Compound	Symmetry	System	Method	Result
RbBaSbO4	No. 19	V_O[0] center	r²SCAN	total magnetic moment difference (cell with one vacancy minus perfect cell) 0.00 Bohr magnetons
Ca2IrGa3(10-10)	No. 194	-	RPBE	E_ads(C) from RPBE 3.03 eV
SbTeS	P-1	-	r2SCAN+rVV10	net spin moment 0.00 μ_B/atom
Rb3Mg2ZnAs3	Pmmn	-	HSE06+D3	calculated band-gap energy 1.80 eV